| Crystal | Symmetry | System | Method | Remark | Result |
|---|---|---|---|---|---|
| CoNiCu₄Al₄ | Cm, No. 8 | - | MS1 | doubtful: it includes the strain energy of another functional's geometry | ΔHf -0.23 eV per atom |
| ordered Sc₂P₀.₅As₀.₅Bi | P2/m, No. 10 | biaxially strained by -3% in the (010) plane | r2SCAN | - | a 6.690 angstrom; b-axis length 4.075 angstrom; lattice constant c 6.911 angstrom; ρ_calc 6.555 g/cm3; mean NN distance 2.708 angstrom; min. P–1NN distance 2.625 angstrom |
| PtPdSb₄ | P4/mmm, No. 123 | - | TM | - | DOS within ~0.2 eV of EF 0.312 states/eV per atom |
| Zn₂GaMg | Pmma, No. 51 | - | r2SCAN | - | cell volume per atom 16.4 Å3/atom |
| LiAlW₂O₈ | P3̄m1, No. 164 | - | HSE06 | - | onset energy of strong light absorption (abs. coeff. 10/μm) 6.372 eV; reflectance at 589 nm 9.195 %; real refractive index (589 nm) 1.870; imaginary refractive index (589 nm) 0.000; real refractive index (193 nm) 2.925; imaginary refractive index (193 nm) 0.221 |
| CCl3F3Si | C2/m | - | rVV10 | - | computed Eg 5.77 eV |
| C₂Cl₃N | P2₁/c, No. 14 | external pressure of 1.5 GPa | HSE06+D3(BJ) | - | computed Eg 5.76 eV |
| CO2 | P42/mnm | - | rVV10 | doubtful: two programs disagree under rVV10 | reciprocal of the direction-averaged inverse hole effective mass 3.165 m_e |
| MoNO5 | C2/c | at 4 GPa | r2SCAN | - | magnetic moment per atom 0.14 μB/atom |
| La₂S₂HF | P6̄m2, No. 187 | - | DD-r²SCANH | - | computed smallest direct gap 3.652 eV |
| FeCu₁₂In₃ | P4/mmm, No. 123 | - | r2SCAN | - | DOS within ~0.4 eV of EF 0.395 states/eV per atom; degree of spin polarisation around EF -29.45 %; max. atomic spin moment ms 3.001 Bohr magnetons |
| Sc₄CoCu₃ | P4/mmm, No. 123 | - | r2SCAN | - | computed Eg 0.00 eV |
| FePt₄Pd₄ | I4/mmm, No. 139 | using the FePt₄Ni₄ cell parameters | PBEsol+DMFT | - | largest paramagnetic-state d-shell local moment at long times 2.779 Bohr magnetons; maximum short-time (τ = 0) d-shell moment 2.940 Bohr magnetons |
| Na₂YAsO₄ | P2/m, No. 10 | - | PBEsol | - | transverse acoustic velocity vT in polycrystalline form 3.571 km/s; Debye temperature from elastic wave velocities 503.7 K |
| Cr₃Ti₄ | I4/mmm, No. 139 | - | PET-OMat-S (machine-learned potential) | - | lowest optical phonon frequency at Γ (imaginary shown as negative) 44.67 cm^-1 |
| Ta₄W₅ | C2/m, No. 12 | using the V₄W₅ cell parameters | PBEsol | - | DOS within ~0.2 eV of EF 0.415 states/eV per atom |
| GeCl₂F | I4/mmm, No. 139 | - | AM05 | - | cell volume per atom 24.8 Å3/atom |
| Ca₅Mg | C2/m, No. 12 | - | r2SCAN | - | cell volume per atom 39.3 Å3/atom |
| KOsOBr₄ | C2/m, No. 12 | -2.4% strain along [001], no Poisson relaxation | rev-vdW-DF2 | - | computed Eg 0.00 eV |
| In3Al2B3P8 | P222 | +2% biaxial strain in the (010) plane | PBEsol | - | reciprocal of the direction-averaged inverse hole effective mass 0.251 m_e; strain energy per atom 6.556 meV atom⁻¹; average in-plane stress (tensile positive) 2.854 GPa |
| La₃LuPt₄Sn₂ | Amm2, No. 38 | - | PBEsol | - | DOS within ~0.2 eV of EF 0.549 states/eV per atom |
| Ge₂HCl₅ | P2₁/c, No. 14 | - | rVV10 | - | reciprocal of the direction-averaged inverse hole effective mass 2.697 m_e |
| LiGaSe₂ | P4/nmm, No. 129 | Pccm configuration, 0% heteroatomic pairs | PET-OMat-S (machine-learned potential) | doubtful: it includes the strain energy of another functional's geometry | energy relative to the Ibam ordering 320.0 meV atom⁻¹ |
| PbWSSe₃ | Pm, No. 6 | - | r²SCAN+rVV10 | - | mean bond length between the Pb site and its 6 nearest neighbours 2.905 angstrom |
| Sr3CdO4 | Pm-3m | - | PBEsol | - | VRH shear modulus G 59.32 GPa; Young's modulus (Voigt–Reuss–Hill average) 148.7 GPa; single-crystal elastic constant C11 194.6 GPa; single-crystal elastic constant C12 53.65 GPa; single-crystal elastic constant C44 52.85 GPa |
| C₂₄H₂₀Si | P4̄2₁c, No. 114 | biaxially strained by +0.5% in the (110) plane | non-SCC DFTB+LJ (tight binding) | - | computed Eg 5.20 eV |
| Au₂HgSiS₃Te | Cm, No. 8 | - | PBEsol | - | mean bond length between the Hg site and its 6 nearest neighbours 2.892 angstrom |
| NaBiSTe | R3m, No. 160 | - | SevenNet-0 (machine-learned potential) | - | single-crystal elastic constant C44 9.97 GPa; Hill-averaged Poisson ratio 0.314; longitudinal sound speed in the polycrystalline material 2.788 km/s; transverse acoustic velocity vT in polycrystalline form 1.452 km/s; Debye temperature from elastic wave velocities 157.6 K |
| AuCuF6 | R-3 | - | r2SCAN | - | ΔHf -1.34 eV per atom |
| Cd₅Pb₃S₇Te | Cm, No. 8 | - | GLLB-SC | - | electron effective mass 0.58 m_e |
| MoBr4 | C2/m | -0.8% uniaxial strain along [001] | HSE06 | - | max. atomic spin moment ms 0.959 Bohr magnetons |
| SnGe₃Si₁₀ | R3m, No. 160 | biaxially strained by +2% in the (0001) plane | revTPSS | - | DOS within ~0.4 eV of EF 0.080 states/eV per atom |